{"formula": "GeCu2O4", "sg": "Fddd", "xc": "LDA", "computed energy gap [eV]": 0.00}